DFT results

When InBiF4 (Cmmm) is calculated with PBEsol, the energy of formation is -2.04 eV/atom. When ZnGeSi2O7 (C2) is calculated with MACE-MPA-0 (machine-learned potential), the energy of formation is -2.33 eV/atom. We ran PBE on La$_2$MnAlO$_6$ (No. 123) and found that its energy of formation is -2.90 eV/atom. We ran rev-vdW-DF2 on TaPt$_2$S$_6$ (No. 12) and found that its energy of formation is -0.63 eV/atom.